First-principles data

With r²SCAN, we obtain for Mg2PbSnSeTe3 (Pm, #6) a mh* (harmonic average over directions) of 0.587 m₀.